formula & space group & case & functional & remark & result \\
\hline
gaseous CClI3 & - & name: chlorotriiodomethane & binary-encounter-Bethe (BEB) theory on Hartree-Fock orbitals with an ωB97M-V threshold & this method missed its lab check & total electron-impact ionization cross section at the peak 19.8 Å² \\
bare tetragonal SrTiO3(001), SrO-ended & - & ordered monolayer of the phosphonic acid C6H7O3P (R-PO(OH)2 → RPO3H* + H*, R = phenyl, H* on a surface anion), packing density 2.2 molecules/nm², 2 per supercell & BEEF-vdW on rev-vdW-DF2 geometries & not checked against measurements; protons moved, so the layer isn't quite the equation's product; includes a rearrangement of the surface & average reaction energy per adsorbate (uncoated surface and gas as reference, negative = favourable) -3.42 eV \\
amorphous In-Zn oxide (In:Zn = 1:1) & - & In atom (bonded to 5 O and 1 H; to 5 O without the defect; 2.21 Å from the defect) at an O vacancy holding one H (charge +1; as H on metal; the missing O was bonded to 1 In and 2 Zn; nearest metals Zn at 1.7 Å, Zn at 1.9 Å, In at 2.2 Å, Zn at 3.3 Å and Zn at 3.5 Å) & LAK on r2SCAN geometries & such values missed their lab check, which had only other elements; a learned potential made the glass & indium-115 quadrupolar coupling C_Q 313 MHz \\
bare, unpassivated (001) surface of the C54 polymorph of TiSi$_2$ & - & surface Ti atom (bonded to H and 7 Si, and to C and Al of the adsorbate; 0.1 Å above the adsorbate-free surface's top heavy atom) beside reacted AlMeCl2 (inserted into a surface bond), adsorbate coverage of 0.64 per nm² & r2SCAN ΔSCF on r2SCAN+rVV10 geometries & its lab check passed, but had no case like this; the thin slab distorts; the surface is metastable, as it has a lower form; its calibration, in a metal, may not carry over; other products may be lower & binding energy of the Ti 2p3/2 photoemission line (zero at the Fermi level, calibrated using one measured line) 453.91 eV \\
a shorted capacitor of wurtzite AlN (0001) between Pt(111) electrodes & - & 8 cation planes thick, fcc Pt strained to fit the film, abrupt single-domain model, with 1/3 N removed for each outermost cation at its top interface, polarized away from the top interface & r2SCAN+rVV10 & not checked against measurements; an electrode reconstructed & mid-film out-of-plane polarization as a fraction of the bulk value 101 % \\
Br-adsorbed W(110) (θ = 1.2 Br/nm², initially adsorbate-free surface) & - & reaction Br(g) → Br(surface), lateral cell area of 0.85 nm² & r2SCAN+rVV10 & this method missed its lab check & cumulative average reaction energy up to this coverage, starting from zero -4.07 eV \\
cubic ScAl intermetallic & Pm-3m & isolated [100] nanowire with a diameter of 1.08 nm, made, 16-atom Al$_8$Sc$_8$ repeat unit, axial transport at 300 K & r²SCAN & not checked against measurements; magnetic here, unlike the bulk, perhaps spuriously; functionals differ widely on its moments; its moments gain little, and may vanish with more k-points & ballistic electrical conductance for a chemical potential shift of -0.2 eV 9.53 G₀; ballistic electrical conductance for a chemical potential shift of -0.1 eV 8.02 G₀; ballistic electrical conductance for a chemical potential shift of +0.1 eV 7.23 G₀; ballistic electrical conductance for a chemical potential shift of +0.2 eV 6.61 G₀ \\
gallium arsenide GaAs & - & Se$_{As}$-H$_{i}$ complex, spin magnetic moments of 0 and 1 μB in charge states +2 and +1, respectively, metastable in charge state +1 & HSE06 & one charge is never the lowest (negative U); the pair isn't bound at some charges; such barriers missed their lab check, and real ones can be far lower & ΔE$_b$ for e⁻ capture (Marcus), initial charge state +2 0.00 eV; classical hole-capture energy barrier from the crossing of the configuration-coordinate curves, initial charge +1 0.29 eV; Marcus barrier for hole capture in charge state +1 0.29 eV \\